Zr5Zn4Si4 (I4/m) was studied in DFT-r2SCAN, where its NN Zn–Si separation equals 2.51 Å and its NN Zr–Si separation equals 2.72 Å. Within DFT-r2SCAN, Sc₆CS₅ (C2/m) is found to have a NN Sc–C separation of 2.32 Å and a NN Sc–S separation of 2.58 Å.